Simulation summary

| crystal | space group | case | functional | remark | result |
|---|---|---|---|---|---|
| trigonal TaNbCN | P3m1, trigonal | - | LDA | - | density of states N(E) averaged over approximately E$_F$ ± 0.2 eV 0.400 states/eV per atom; average Fermi velocity 4.553 10⁵ m/s |
| L10 NiFe | P4/mmm, tetragonal | (110) facet, 3.5 Å film | RPBE | - | density of states N(E) averaged over approximately E$_F$ ± 0.2 eV 0.967 states/eV per atom; spin polarisation near the Fermi level -66.45 %; largest on-site spin moment 2.863 μ_B |
| cubic MnFePtGa | F$\bar{4}$3m, cubic | - | PBE | - | density of states N(E) averaged over approximately E$_F$ ± 0.2 eV 0.709 states/eV per atom; average Fermi velocity 1.846 10⁵ m/s; spin polarisation near the Fermi level 59.63 %; isotropic shear modulus μ (Hill approximation) 53.03 GPa; aggregate Young's modulus Y (VRH) 145.4 GPa; single-crystal elastic constant C11 209.4 GPa |
| orthorhombic WHfO$_4$ | Pmmm, orthorhombic | (100) facet, 7.6 Å film | PBEsol | - | density of states N(E) averaged over approximately E$_F$ ± 0.2 eV 0.278 states/eV per atom |
| trigonal Nb$_2$CN | P3m1, trigonal | (11$\bar{2}$0) facet, 4.9 Å film | PBEsol | - | density of states N(E) averaged over approximately E$_F$ ± 0.2 eV 0.362 states/eV per atom |
| cubic Co | Fm$\bar{3}$m, cubic | (111) facet, 12.2 Å film | PBE | - | density of states N(E) averaged over approximately E$_F$ ± 0.2 eV 0.961 states/eV per atom; spin polarisation near the Fermi level -68.18 %; largest on-site spin moment 1.793 μ_B |
| orthorhombic ordered Zr$_{0.5}$Ti$_{0.5}$Si | Pmc2$_1$, orthorhombic | (010) facet, 10.4 Å film | LDA | - | density of states N(E) averaged over approximately E$_F$ ± 0.2 eV 0.761 states/eV per atom |
| GeIn2Te4 | R3m | sheet, 2 layers | rev-vdW-DF2 | - | density of states N(E) averaged over approximately E$_F$ ± 0.2 eV 0.266 states/eV per atom |
| B2 HfRu | Pm$\bar{3}$m, cubic | (110) facet, 9.1 Å film | PBEsol | - | density of states N(E) averaged over approximately E$_F$ ± 0.2 eV 0.583 states/eV per atom |
| tetragonal Ni$_2$Cu$_3$ | I4/mmm, tetragonal | (110) facet, 3.5 Å film | PBEsol | - | density of states N(E) averaged over approximately E$_F$ ± 0.2 eV 1.219 states/eV per atom; spin polarisation near the Fermi level -65.20 %; largest on-site spin moment 0.456 μ_B |
| rhombohedral Ti$_2$CN | R$\bar{3}$m, rhombohedral | - | PBE | - | density of states N(E) averaged over approximately E$_F$ ± 0.2 eV 0.327 states/eV per atom; average Fermi velocity 6.058 10⁵ m/s |
| α-Tl | - | - | PBE | - | density of states N(E) averaged over approximately E$_F$ ± 0.2 eV 0.387 states/eV per atom; average Fermi velocity 12.50 10⁵ m/s |
| tetragonal ThBi$_2$ | P4/nmm, tetragonal | (100) facet, 11.3 Å film | PBEsol | - | density of states N(E) averaged over approximately E$_F$ ± 0.2 eV 0.572 states/eV per atom |
| rhombohedral ordered W$_{0.25}$Mo$_{0.75}$ | R$\bar{3}$m, rhombohedral | (0001) facet, 3.7 Å film | r2SCAN | - | density of states N(E) averaged over approximately E$_F$ ± 0.2 eV 1.356 states/eV per atom |
| tetragonal AuIn | P4/mmm, tetragonal | - | r2SCAN | - | density of states N(E) averaged over approximately E$_F$ ± 0.2 eV 0.281 states/eV per atom; average Fermi velocity 12.27 10⁵ m/s |
| monoclinic ordered W$_{0.5}$Mo$_{0.5}$Si$_2$ | C2/m, monoclinic | (100) facet, 15.7 Å film | PBE | - | density of states N(E) averaged over approximately E$_F$ ± 0.2 eV 0.310 states/eV per atom |
| Ag | - | film, in (0001) orientation,, about 7 Å thick, with Cu for the outermost Ag | PBEsol | - | density of states N(E) averaged over approximately E$_F$ ± 0.2 eV 0.364 states/eV per atom |
| cubic Be$_2$MnCo | Fm$\bar{3}$m, cubic | - | PBEsol | - | density of states N(E) averaged over approximately E$_F$ ± 0.2 eV 0.406 states/eV per atom; average Fermi velocity 4.519 10⁵ m/s; spin polarisation near the Fermi level -28.67 %; largest on-site spin moment 2.455 μ_B |
| CrB-type YGe | - | (001) facet, 11.9 Å film | PBE | - | density of states N(E) averaged over approximately E$_F$ ± 0.2 eV 0.518 states/eV per atom |
| Rh | - | (111) facet, 4.4 Å film | rev-vdW-DF2 | doubtful | density of states N(E) averaged over approximately E$_F$ ± 0.2 eV 1.897 states/eV per atom |
| TiVO4 | Cmmm | (100) surface, 6.4 Å film | PBEsol | doubtful | density of states N(E) averaged over approximately E$_F$ ± 0.2 eV 0.226 states/eV per atom; spin polarisation near the Fermi level 93.93 % |
| VSiC2 | P3m1 | - | PBEsol | - | density of states N(E) averaged over approximately E$_F$ ± 0.2 eV 0.414 states/eV per atom |
| orthorhombic Ru$_5$Pt | Pmmn, orthorhombic | (010) facet, 19.3 Å film | r2SCAN | - | density of states N(E) averaged over approximately E$_F$ ± 0.2 eV 1.033 states/eV per atom |
| tetragonal TaZrCu | I4mm, tetragonal | - | PBE | - | density of states N(E) averaged over approximately E$_F$ ± 0.2 eV 0.943 states/eV per atom |